Simulation summary

NiPdSb2Yb2 [P-4m2, tetragonal], on the lattice of Yb2PdPtSb2 / HSE / net moment: 0.14 μB per atom
CuSnU [P6_3/mmc, hexagonal] / HSE / net moment: 0.94 μB per atom
IrO10Si4 [P4/ncc, tetragonal] / rVV10+U+SOC / net moment: 0.18 μB per atom
Co3Ni6PdSn2 [P-3m1, trigonal] / rMS-RPBEl / net moment: 0.57 μB per atom